Compound, Space group, System, Theory, Remark, Result
CdZnO2, P-4m2, -, MACE-MPA-0 (machine-learned potential), -, formation energy -1.33 eV per atom
Fe4IrPb7, Cm, -, PBE, -, largest spin moment on one atom 2.530 μB
Hf2TiMoSi4, Pmmm, at p = 16 GPa, r²SCAN, -, volume 14.4 Å³ per atom
rock-salt ZnO, Fm-3m, biaxially strained by -1% in the (001) plane, rigid-ion Morse (force field), -, lowest optical phonon at the zone centre (negative if imaginary) 297.7 cm⁻¹
SnSSe, -, "atomically thin sheet, biaxial strain ε∥ = -1%", CHGNet 0.3.0 (machine-learned potential), without LO-TO splitting, highest zone-center phonon 243 cm⁻¹
CrMoN2, P3m1, uniaxial strain ε = -3% along [1-100], PET-OMat-S (machine-learned potential), -, volume 9.1 Å³ per atom
Y2CdSe4, P3m1, at p = 1.5 GPa, PET-OMat-S (machine-learned potential), -, volume 33.0 Å³ per atom
PtNiGe2, Pmc21, uniaxial strain ε = -2% along [001], PBEsol, -, volume 14.6 Å³ per atom